DFT results

Task: estimate the r2SCAN ΔSCF with a full core hole result for H3CO–Si(NH)–O–Si(O)–OCH3 dimers at +2% strain.
Answer: N 1s binding energy shift -1.54 eV and right-atom Si 2p core level shift 2.16 eV

Task: estimate the VASP (PBE, initial state) result for the NH-bridged silicon dimer terminated by H2N (left) and NH2 (right) at a strain of −2%.
Answer: N 1s binding energy shift 0.29 eV and right-atom Si 2p core level shift 0.42 eV

Task: estimate the r2SCAN ΔSCF with a full core hole result for NC–Si–S–Si–F dimers at +1.6% strain.
Answer: N 1s binding energy shift -1.22 eV and right-atom Si 2p core level shift 1.28 eV

Task: estimate the VASP (PBE, half hole) result for HCC–Si(NH)–O–Si–CH3 dimers at −1% strain.
Answer: N 1s binding energy shift -1.21 eV, Si 2p XPS shift of the left-hand atom 1.61 eV and right-atom Si 2p core level shift 1.19 eV

Task: estimate the Quantum ESPRESSO (PBE, equivalent core) result for the H2N/H-terminated Si dimer (H2N–Si–Si–H).
Answer: N 1s binding energy shift 0.00 eV, Si 2p XPS shift of the left-hand atom 0.70 eV and right-atom Si 2p core level shift 0.25 eV

Task: estimate the VASP (PBE, half hole) result for the dimer-reconstructed HS–Si(O)–O–Si–CN surface (strain: +0.5%).
Answer: N 1s binding energy shift -0.85 eV and right-atom Si 2p core level shift 1.53 eV

Q: What does VASP (PBE, initial state) give for the +2% strained surface with H-Si(NH)-O-Si(O)-OH dimers?
A: The N 1s binding energy shift is -0.85 eV and the right-atom Si 2p core level shift is 0.84 eV.

Q: What does VASP (PBE, half hole) give for F–Si–O–Si(NH)–NH2 dimers at −1% strain?
A: The N 1s binding energy shift is 0.33 eV and the Si 2p XPS shift of the left-hand atom is 2.12 eV.

Task: estimate the Quantum ESPRESSO (PBE, equivalent core) result for the HO-Si(NH)-S-Si-Cl dimer configuration at ε = +2%.
Answer: N 1s binding energy shift -1.33 eV and right-atom Si 2p core level shift 1.16 eV

Task: estimate the Quantum ESPRESSO (PBE, equivalent core) result for H–Si(NH)(O)–O–Si–Br dimers at +2% strain.
Answer: N 1s binding energy shift -0.49 eV and right-atom Si 2p core level shift 1.58 eV

Q: What does VASP (PBE, initial state) give for the NC-Si(NH)-O-Si-H dimer configuration at ε = −1%?
A: The N 1s binding energy shift is -0.33 eV, the Si 2p XPS shift of the left-hand atom is 0.77 eV and the right-atom Si 2p core level shift is 0.38 eV.

Task: estimate the VASP (PBE, initial state) result for H3C–Si(NH)–O–Si(O)–OCH3 dimers.
Answer: N 1s binding energy shift -0.83 eV and right-atom Si 2p core level shift 0.97 eV

Task: estimate the VASP (PBE, half hole) result for the NC-Si(O)-O-Si-F dimer configuration at ε = +1.5%.
Answer: N 1s binding energy shift -1.01 eV and right-atom Si 2p core level shift 1.78 eV

Task: estimate the VASP (PBE, initial state) result for the −1%-strained NC–Si–NH–Si(NH)–F dimer structure.
Answer: N 1s binding energy shift -0.36 eV and Si 2p XPS shift of the left-hand atom 0.62 eV

Task: estimate the r2SCAN ΔSCF with a full core hole result for the −1%-strained NC–Si–NH–Si(O)–F dimer structure.
Answer: N 1s binding energy shift -1.01 eV and Si 2p XPS shift of the left-hand atom 1.31 eV

Q: What does r2SCAN ΔSCF with a full core hole give for H–Si–NH–Si(O)(O)–SH dimers?
A: The N 1s binding energy shift is -0.39 eV.